DFT results

Q: What does r2SCAN meta-GGA give for orthorhombic AgTa3O8 (space group Ibam, no. 72)?
A: The formation energy is -2.73 eV/atom.

Task: estimate the r2SCAN meta-GGA result for the (100) surface of Pd5Se2 (space group C2/c) (slab: large).
Answer: adsorption energy of H by r2SCAN -0.23 eV, adsorption energy of OOH by r2SCAN 6.038 eV and adsorption energy of H less that of OOH by r2SCAN -6.26 eV

Q: What does DFT (PBEsol) give for SrBi2O6 (space group P-31m)?
A: The magnetic moment is 0.00 μB/atom.

Q: What does r2SCAN (on a learned potential's structures, which DFT didn't relax again where its forces were small, with any size correction from that potential's own relaxations) give for orthorhombic Sr2Al2O5 (space group Ima2, no. 46)?
A: The migration barrier for interstitial Cu along the easiest path is 1.064 eV.